Simulation summary

According to r2SCAN+rVV10, the reaction Se-Se + HBr → Se-Br + H-Se of one molecule with one Se-Se bond in GeSe₂ in the amorphous state (at one 2.41 Å bond picked for a low transition state, with the attacked Se bonded to 1 Ge and 1 Se, and the leaving Se to 1 Ge and 1 Se at an angle of 86° to the bond, in the product) (remark: a learned potential made the glass) has a Bader atomic charge Q of the attacked selenium centre of -0.09 e, a Bader charge of the leaving selenium of -0.20 e, a Bader charge of the molecule-derived Br of -0.24 e and a Bader charge of the transferred hydrogen of -0.03 e.